We ran MACE-MPA-0 (machine-learned potential) on monoclinic Ta2TiW5 [Pm] and found that its lowest optical phonon at the zone centre (negative if imaginary) is 129.0 cm⁻¹.